Simulation summary

r2SCAN+rVV10 on rev-vdW-DF2 geometries gives an ordered monolayer of the carboxylic acid C12H24O2 (R-COOH → RCOO* + H*, R = undecyl, H* on a surface anion) on pristine α-Al$_2$O$_3$(0001) (grafting density 3.41 molecules/nm², 2 per simulation cell) (remark: this kind of calculation missed its lab check; such changes were mostly too negative) a change in work function on coating (the step in the vacuum level, with no band bending) of -0.89 eV.